Within PBEsol ΔSCF on r2SCAN+rVV10 geometries, a surface Hf atom (bonded to 6 O, and to O of the adsorbate; 1.8 Å below the adsorbate-free surface's top heavy atom) beside intact adsorbed MoO2Cl2 on hydroxylated monoclinic HfO2(-111), with 2.3 terminal OH and 2.3 bridging OH per nm² (coverage 0.76 per nm²) (remark: its lab check passed, but had no case like this; less sure for a transition metal in a compound) is found to have a Hf 4f7/2 binding energy shift relative to the substrate peak of 0.07 eV.